Calculated properties

At the r2SCAN level, GaO (I4/mmm) shows a net magnetic moment μ of 0.00 μB per atom.
At the HSE06 level, Sc5Pt2Au3PbSn2Bi2 (Imm2) shows a theoretical energy band gap of 0.44 eV.